Y2Si2O7 (P21/m), substitutional bromine impurity at the oxygen site (BrO) (site 3 of 5), substituted fraction x = 1/28 / DFT-HSE06 / change in volume per atom: 4.843 %
ScAg2CoF7 (Imma), substitutional oxygen impurity at the fluorine site (OF) (next to 1 Sc), substituted fraction x = 1/28 / DFT-r2SCAN (remark: not the ground state; doubtful: the cells may be in different spin or electronic states, so their differences needn't come from the stated change) / change in volume per atom: -0.698 %
Ti3InN (Pm-3m), substitutional zirconium impurity at the titanium site (ZrTi), 16.7% Zr doping / DFT-r2SCAN / change in volume per atom: 4.602 %
HfZr4Zn3 (P4/mmm), Ta substituting for Zr (next to 4 Hf, 4 Zn and 4 Zr), 1 in 16 / DFT-r2SCAN / change in volume per atom: -0.996 %
La4Ni3O8 (Fmmm), substitutional iridium impurity at the nickel site (IrNi) (site 1 of 2), substituted fraction x = 1/6 / DFT-r2SCAN (remark: doubtful: the cells may be in different spin or electronic states, so their differences needn't come from the stated change) / change in volume per atom: 1.865 %
normal spinel NiAl2O4, substitutional zinc impurity at the aluminum site (ZnAl), substituted fraction x = 1/16 / DFT-r2SCAN (remark: doubtful: the cells may be in different spin or electronic states, so their differences needn't come from the stated change) / change in volume per atom: 1.028 %
Pb4SnS4Se (C2), substitutional antimony impurity at the tin site (SbSn), substituted fraction x = 1/5 / DFT-r2SCAN (remark: doubtful: the cells may differ in a second way, such as a distortion that only some of them made, so their differences needn't come from the stated change) / change in volume per atom: 1.083 %
Co3Si (P63/mmc), Mo substituting for Si, 1 in 6 / DFT-r2SCAN / change in volume per atom: 1.947 %
Cs2ThBr5I (I4mm), substitutional barium impurity at the cesium site (BaCs), substituted fraction x = 1/8 / DFT-r2SCAN / change in volume per atom: 0.683 %
PdAu3In2 (C2/m), substitutional lithium impurity at the gold site (LiAu) (next to 8 Au, 3 In and 1 Pd), substituted fraction x = 1/18 / DFT-r2SCAN / change in volume per atom: -1.006 %
cubic perovskite SrFeO3 (Pm-3m), substitutional iridium impurity at the strontium site (IrSr), substituted fraction x = 1/8 / DFT-r2SCAN / change in volume per atom: 2.443 %
rock-salt YbAs, substitutional yttrium impurity at the ytterbium site (YYb), substituted fraction x = 1/16 / DFT-r2SCAN / change in volume per atom: 0.228 %
BaCo2F6 (P-31m), substitutional iron impurity at the cobalt site (FeCo), substituted fraction x = 1/6 / DFT-r2SCAN / change in volume per atom: 0.244 %
W2CrSe4Te2 (P3m1), substitutional nitrogen impurity at the selenium site (NSe) (site 1 of 4), substituted fraction x = 1/16 / r²SCAN+rVV10 (remark: doubtful) / change in volume per atom: 1.478 %
CaV2O6 (C2/m), substitutional tellurium impurity at the vanadium site (Te_V), 25% Te doping / DFT-PBEsol (remark: doubtful) / change in volume per atom: 1.046 %
WMo2CrN4 (P3m1), substitutional tin impurity at the chromium site (SnCr) (site 1 of 2), 25% Sn doping / DFT-PBEsol / change in volume per atom: 5.572 %
HgTl2SnI4 (C2/m), Mg substituting for Tl, 25% Mg / DFT-r2SCAN (remark: doubtful: the cells may differ in a second way, such as a distortion that only some of them made, so their differences needn't come from the stated change) / change in volume per atom: 4.861 %
Ru2RhCo3Al6 (P1), substitutional manganese impurity at the cobalt site (MnCo) (site 1 of 3), substituted fraction x = 1/9 / DFT-r2SCAN (remark: doubtful: the cells may be in different spin or electronic states, so their differences needn't come from the stated change) / change in volume per atom: 1.623 %
Fe4RhNi3 (Pmma), substitutional palladium impurity at the rhodium site (PdRh), substituted fraction x = 1/4 / DFT-r2SCAN / change in volume per atom: 0.003 %
Li8IrO6 (R-3), substitutional lead impurity at the lithium site (PbLi) (4-fold site), 6.25% Pb doping / DFT-r2SCAN (remark: doubtful: the cells may differ in a second way, such as a distortion that only some of them made, so their differences needn't come from the stated change) / change in volume per atom: 23.59 %
CdSn3Zn2O6 (Pm), substitutional nitrogen impurity at the oxygen site (NO) (site 3 of 6), substituted fraction x = 1/12 / r²SCAN+D3(BJ) / change in volume per atom: -2.729 %
Ba3AlO5 (I4/mcm), substitutional yttrium impurity at the barium site (YBa) (10-fold site), substituted fraction x = 1/24 / DFT-r2SCAN / change in volume per atom: -0.143 %
Ba3Zn4Ga2 (C2/m), Ge substituting for Ga, 16.7% Ge / DFT-r2SCAN / change in volume per atom: -0.496 %
Mn2CoGe (F-43m), substitutional ruthenium impurity at the cobalt site (RuCo), substituted fraction x = 1/8 / DFT-r2SCAN (remark: doubtful: the cells may be in different spin or electronic states, so their differences needn't come from the stated change) / change in volume per atom: -1.329 %